First-principles data

With WC, we obtain for SnPb3S4 (Pm-3m) (remark: doubtful: it includes the strain energy of another functional's geometry) an E_mix (ref. PbS and SnS, both Fm-3m) of 5.706 meV/atom.